Computed values

Ga-1212 Sr₂EuCu₂GaO₇ by r²SCAN -> minimum gallium–oxygen bond distance d_min 1.83 Å, minimum copper–oxygen bond distance d_min 1.93 Å, minimum europium–oxygen bond distance d_min 2.42 Å, minimum strontium–oxygen bond distance d_min 2.46 Å
SrPt₂CuSi₂ [P3̄m1, no. 164] by r²SCAN -> interband ε_2 at 0.5 eV 35, interband ε_2 at 0.75 eV 10, interband ε_2 at 1 eV 11, interband ε_2 at 1.25 eV 8.9, interband ε_2 at 1.5 eV 8.1, interband ε_2 at 2 eV 7.1